Computed values

GaN (wurtzite), Ca content 25% and Ta content 12.5% of cation sites (0 GPa, Ga30Ca12Ta6N48 quasirandom supercell, single configuration) was studied in LDA (remark: not checked against measurements), where its c-axis longitudinal speed of sound under open-circuit conditions equals 5.26 km s⁻¹.
The band of the bend of GeH bonded to three Ge (4 modes per cell) at the reacting site before the step Ge-H* + HfCl4 → Ge-HfCl3* + HCl on Ge(100)-(2×1), with one H on each dimer atom (1.3 nm² cell) was studied in r2SCAN+rVV10, where its harmonic band position averaged over modes with intensities as weights equals 556 cm-1 and its harmonic frequency with H replaced by D equals 397 cm-1.
Within optB88-vdW on rev-vdW-DF2 geometries, an ordered monolayer of the thiol C12H10S (R-SH → RS* + H*, R = biphenyl-4-yl, H* on a surface anion) on HfO2(-111) (monoclinic, clean surface) (Γ = 4.58 molecules nm⁻², 2/cell) (remark: not checked against measurements; protons moved, so the layer isn't quite the equation's product) is found to have a SAM formation energy per molecule vs the unfunctionalized surface and gas-phase precursor (negative if exothermic) of -1.89 eV.
Within r²SCAN, bcc Mo Σ5 (001) twist grain boundary containing Cu (substitutional at a Mo site 1.4 Å from the GB plane, one solute per 0.99 nm²) (remark: this method missed its lab check) is found to have an energy change on moving the solute from a substitutional site in bulk Mo to the segregation site of -0.51 eV.
Within r2SCAN-D4//ωB97X-D3(BJ), gaseous AsH2(OH) (name: hydroxyarsine) (remark: not checked against measurements; more diffuse functions might bind the anion more; the ion is at best metastable) is found to have an EA_ad of -0.23 eV and an E(neutral) − E(anion) at the anion's equilibrium geometry of 0.30 eV.
Within r2SCAN+rVV10, the reaction Mo(MeCp)(CO)2(NO) → O* + C8H7MoNO2* (Mo(MeCp)(CO)2(NO) = dicarbonyl(methylcyclopentadienyl)(nitrosyl)molybdenum) at a full inhibitor layer of bis(dimethylamino)dimethylsilane (bound by SiMe2(NMe2)2 → SiC4H12N* + C2H6N*; 1.1 per nm²), less one molecule per cell, on bare TiN(100) (1.78 nm² cell) (remark: not checked against measurements; its electronic state is in doubt) is found to have a final-state energy with products adsorbed, relative to reactants at infinite separation of -3.56 eV.
Within r2SCAN-D4//ωB97X-D3(BJ), the gas-phase protolysis NiCp2 + N2H4 → Ni(NH2NH)Cp + CpH (remark: the same calculation in ωB97M-V missed its lab check on transition metals' reaction enthalpies) is found to have a ΔHr(T = 298 K) of 86.8 kJ mol⁻¹.
the reaction CH3C* → CH2C* + H* on Al-terminated γ-TiAl(110) was studied in rev-vdW-DF2, where its length of the breaking C-H bond in the transition state equals 1.51 angstrom, its magnitude of the imaginary vibrational wavenumber at the saddle point, slab kept rigid equals 1028 cm-1, its net Bader charge of the adsorbate at the transition state equals -2.05 e and its ΔZPE‡ (forward) equals -0.15 eV.
the gas-phase dissociation Zn(OH)(iPr-amd) → Zn(OH) + iPr-amd (iPr-amd: N,N'-diisopropylacetamidinato) was studied in ωB97M-V//ωB97X-D3(BJ) (remark: not checked against measurements), where its D_0 equals 3.73 eV.
Within HSE06, the (F_i + Hf_In) complex in InGaZnO4 (P2/m, monoclinic) (ordered cation arrangement, most stable geometry at each charge q) (remark: not checked against measurements) is found to have a ΔEf (q = 0) at a hydrostatic volume change ΔV/V0 = -1.5% of 43 meV, a ΔEf (q = 0) at a hydrostatic volume change ΔV/V0 = +1.5% of -45 meV, a change in defect formation energy at -2% biaxial strain in the (001) plane for charge state 0 of 202 meV, a change in defect formation energy at +2% biaxial strain in the (001) plane for charge state 0 of -233 meV, a ΔE^f (q = 0, σ ∥ [100], ε = -1%) of 43 meV and a ΔE^f (q = 0, σ ∥ [100], ε = +1%) of -40 meV.
Within PBE0-D3(BJ)//ωB97X-D3(BJ), the AlCl2(OH2) + Cl channel of gas-phase AlCl3(OH2) dissociation (remark: not checked against measurements) is found to have a D_0 of 5.10 eV.
Within RPBE//rev-vdW-DF2, CH3CH2CH3* dissociation to CH3CH2CH2* + H* at the (111) surface of rhodium is found to have a transition-state level on the energy profile, with the gas-phase reactant as zero of 1.15 eV.
the Σ3 (22-1)/(001)[1-10] asymmetric tilt grain boundary in fluorite NiSi2 was studied in GGA-PBEsol (remark: not checked against measurements), where its work of separation equals 2.67 J/m2.
Within HISS, interstitial C in wurtzite AlN (P63mc) (net spin 1 μB at charge -1 and 0 μB at charge -2, in a metastable form at charge -1) is found to have a configuration coordinate displacement ΔQ for the -1/-2 transition of 1.29 amu^½ Å and a largest shift in atomic position between the relaxed -1 and -2 charge states of 0.12 angstrom.
Within RPBE//r2SCAN+rVV10, initially unpassivated aluminum (111) surface with oxygen adsorbed to an areal density of 4.8 atoms/nm² (surface unit cell of 0.83 nm²) (remark: r2SCAN+rVV10 missed its lab check on level shifts) is found to have a surface work function of 4.00 eV and a change in surface work function compared with the surface before modification of -0.02 eV.
Within r2SCAN+rVV10, the reaction Si-C + HF → Si-F + H-C of one molecule with one Si-C bond in OSG (SiCOH) with a Si-CH2-Si to Si-O-Si ratio of 1:3 (Si32C16O48H32 cell) (attack at the Si of one SiO2C2 unit, 1.85 Å bond taken as typical, leaving C attached to 2 H and 2 Si at 105°, 109° and 118° to this bond) (remark: not checked against measurements; the glass is a bond-switching model) is found to have a reactant complex energy with respect to the isolated molecule and the empty glass of -0.56 eV.
As on Si's site next to interstitial H in α-quartz SiO2 (P3221) (charge +1, spin 1/2, about C1 symmetry, nucleus: O with 1 H at 0.99 Å, 1 Si at 1.68 Å and 1 As at 2.20 Å, 2.2 Å from the atom with the most spin) was studied in DD-PBE0 on HSE06 geometries (remark: this charge is never the stable one), where its isotropic ¹⁷O HFCC equals -186 MHz, its b(¹⁷O) in A∥ = a + 2b equals -31.4 MHz, its oxygen-17 quadrupole coupling constant (QCC) equals 6.44 MHz and its Voronoi spin population of the atom equals 0.179 electrons.
Within optB88-vdW//rev-vdW-DF2, the decomposition of N2H4* to NH2NH* + H* on the (0001) surface of ruthenium precovered with ethylbenzene at 1.3 molecules per square nanometer (1.59 nm² cell, PhEt: ethylbenzene) (remark: the same calculation in rev-vdW-DF2 missed its lab check on clean surfaces' barriers) is found to have an activation barrier relative to the adsorbed reactant of 0.88 eV and a reverse Ea relative to isolated adsorbed products of 1.60 eV.
gaseous MgBr(OH) (name: bromo(hydroxo)magnesium) was studied in ωB97X-D3(BJ), where its zero-point vibrational energy equals 0.356 eV, its lowest vibrational frequency in the harmonic approximation equals 82 cm-1 and its highest harmonic frequency equals 4090 cm-1.
Within GGA-PBEsol, Gd,Ge-codoped polar orthorhombic (Pca2_1) ZrO2 with Gd on 6.25% and Ge on 3.12% of the cation sites and compensating vacancies on 1.56% of the O sites (0 GPa, Zr29Gd2GeO63 quasirandom supercell, single configuration, single domain, 1-axis on the long axis, 3-axis on the polarization vector as defined from cubic fluorite) (remark: not checked against measurements; functionals disagree widely) is found to have a piezoelectric coefficient d33 of -1.9 pm/V and a thin-film piezoelectric coefficient d33,f along c, substrate-clamped of -3.17 pm/V.
Nb2SnC MAX phase (P63/mmc) (r2SCAN structure) was studied in GGA-PBEsol, where its (ρ₀λ)_a, constant mean free path equals 9.65 ×10⁻¹⁶ Ω m², its c-axis ρ₀λ figure of merit in the constant-mean-free-path approximation equals 17.4 ×10⁻¹⁶ Ω m² and its ρ0λ from the directionally averaged conductivity in the constant-mean-free-path approximation equals 11.3 ×10⁻¹⁶ Ω m².
Within PBEsol on r2SCAN+rVV10 geometries, a freestanding (-111)-oriented monoclinic ZrO2 (P21/c) thin film with a thickness of 6 cation layers (bare slab, 1 Sr_Zr + 1 V_O per 44 Å² cell, Sr in the topmost cation layer) (remark: not checked against measurements) is found to have a dopant formation energy with rock-salt SrO as source and monoclinic ZrO2 as sink of -0.898 eV per Sr and a doping-induced change in the vacuum level difference (dopant-side surface minus opposite surface) of -1.22 eV.
layered hexagonal (held flat) AlN with Sc on 41.7% of the cation sites (clamped to the wurtzite phase's (0001) plane at 0% biaxial strain, one quasi-random Al28Sc20N48 cell) was studied in r²SCAN (remark: not checked against measurements), where its relative energy with respect to the wurtzite film equals 187.8 meV per formula unit.
Within HSE06, V_Hf in HfSiO4 (I41/amd, tetragonal) (charge -3, spin 1/2, about Cs symmetry, nucleus: O with 1 Si at 1.63 Å and 2 Hf at 2.11 to 2.31 Å, 2.84 Å from the atom with the most spin, mean of 2 alike) (remark: this charge is never the stable one) is found to have a ¹⁷O principal hyperfine coupling constant (smallest in magnitude) of -0.26 MHz, a ¹⁷O principal hyperfine coupling constant (middle by magnitude) of -0.36 MHz, an oxygen-17 hyperfine interaction tensor eigenvalue farthest from zero of -11.4 MHz and a core-polarization contribution to the ¹⁷O isotropic hyperfine coupling constant of 2.79 MHz.
an isolated pair of neutral He and Rh atoms (lowest electronic state found, relative to the separate atoms) was studied in scalar-relativistic r2SCAN (remark: not checked against measurements), where its interaction potential at an internuclear distance of 0.7 Å equals 65.79 eV, its interaction potential at an internuclear distance of 0.8 Å equals 39.42 eV, its interaction potential at an internuclear distance of 0.9 Å equals 23.87 eV, its interaction potential at an internuclear distance of 1 Å equals 14.43 eV, its interaction potential at an internuclear distance of 1.1 Å equals 8.619 eV and its interaction potential at an internuclear distance of 1.2 Å equals 5.100 eV.
Within optB88-vdW//rev-vdW-DF2, the elementary step SiH4* → SiH3* + H* on the Si-terminated (111) surface of CoSi2 at a preadsorbed Si coverage of 16.1 nm⁻² (1.12 nm² surface supercell) (remark: the same calculation in rev-vdW-DF2 missed its lab check on clean surfaces' barriers; the clean surface's value is doubtful; it binds differently on the clean surface) is found to have a ΔΔE_TS (covered − clean, each vs. gas phase) of 0.70 eV.
gaseous RuHCl3 (name: trichlorohydridoruthenium) was studied in B2GP-PLYP-D3(BJ)//ωB97X-D3(BJ) (remark: not checked against measurements; a ground state's spin is unsure; spin-contaminated), where its vertical electron affinity (VEA) equals 2.51 eV, its EA_ad equals 3.15 eV and its E(neutral) − E(anion) at the anion's equilibrium geometry equals 3.50 eV.
Within r2SCAN+rVV10, XeF2 adsorbed on bare Pt(111) (coverage 0.94 per nm², intact) (remark: a lower site may have been missed; at best metastable, as a reacted form is lower in r2SCAN+rVV10) is found to have a d_min(F_ads-Pt_surf) of 2.40 angstrom and a largest adsorption-induced change in Xe-F bond length of 0.074 angstrom.
Within PBE0-D3(BJ)/SMD//B3LYP-D4, the wet-etch step in which aqueous F⁻ with NH4⁺ cleaves the Si-Si bond of Si(OH)3-SiH3 (cluster model of Si) (3 extra explicit H2O, [preassociated etchant] = 1 M, associative alternative to the lowest-energy path found) (remark: this method missed its lab check) is found to have a Δ‡G at 25 °C (greatest increase from the reactants or any preceding local minimum) of 61.8 kJ mol⁻¹.
An H atom (neighbours Zn at 1.68 Å (which has 3 O), In at 1.94 Å (5 O); nearest O at 2.19 and 2.50 Å) at interstitial H (charge -1; as H on metal; nearest metals Zn at 1.7 Å, In at 1.9 Å, Zn at 2.5 Å, Ga at 3.0 Å and In at 3.1 Å) in a-InGaZnO (In:Ga:Zn = 3:1:1) was studied in LAK on r2SCAN geometries (remark: such values missed their lab check, which had only other elements; a learned potential made the glass; usually not the lowest form at this charge; the sign means little, as η is near 1), where its ²H quadrupole coupling constant C_Q equals -0.037 MHz and its electric field gradient asymmetry parameter equals 1.
an isolated H⁰–Nb⁰ atom pair (lowest-energy spin-unrestricted solution found) was studied in scalar-relativistic r2SCAN, where its twice the total spin projection (2S_z) at 0.25 Å equals 6, its twice the total spin projection (2S_z) at 0.3 Å equals 6, its twice the total spin projection (2S_z) at 0.35 Å equals 6, its twice the total spin projection (2S_z) at 0.4 Å equals 4, its twice the total spin projection (2S_z) at 0.45 Å equals 4 and its twice the total spin projection (2S_z) at 0.5 Å equals 4.
the gas-phase ion-pair formation e⁻ + TiCpF3 → TiCpF2⁺ + F⁻ + e⁻ was studied in B2GP-PLYP-D3(BJ)//ωB97X-D3(BJ) (remark: not checked against measurements), where its thermochemical threshold at 0 K equals 9.65 eV.